First-principles data

compound; space group; case; method; computed minimum direct energy gap [eV]
La2Zr2O5Te2; I4/mmm; (101) surface, 8.1 Å film; HISS; 1.904